First-principles data

compound	symmetry	functional	result
CuPdNi₁₄	#38	DFT (r2SCAN)	site moments (Pd) 0.22 μB
HfMn₂Tl₃Se₆	#12	r²SCAN+rVV10	site moments (Mn) 4.26 μB; site moments (Hf) 0.05 μB
PuCrAgO₆	#163	r²SCAN+U	site moments (Ag) -0.32 μB; site moments (Cr) 2.02 μB; site moments (Pu) 1.74 μB; site moments (O) -0.20 μB
InEuCl₃	#63	r²SCAN+rVV10	site moments (Eu) 6.84 μB